DFT results

At the HISS level, an N vacancy complexed with added fluorine near the interface of a Si2N2O film with its Si(001) substrate (z = 0.2 Å into Si, with z = 0 at interface 1) (remark: one site in one model; the defect moves or rebonds away from this site; not checked against measurements) shows a passivation energy relative to F2 molecules (negative if exothermic) with the Fermi level at Si midgap of -4.54 eV and a passivation reaction energy ΔEr (products minus reactants, HF source, 1/2 H2 by-product, EF at mid-gap of Si) of -1.50 eV.